{"formula": "GaSi2P", "sg": "R3m", "xc": "PBEsol, with HSE06's band energies", "hole weighted mobility μw [cm²/(V s)]": 220, "μh ⊥ c (tetragonal, trigonal or hexagonal) [cm²/(V s)]": 620}
{"formula": "Cd2SnSiP4", "sg": "I-4", "xc": "PBEsol, with HSE06's band energies", "hole weighted mobility μw [cm²/(V s)]": 99, "μh ⊥ c (tetragonal, trigonal or hexagonal) [cm²/(V s)]": 110}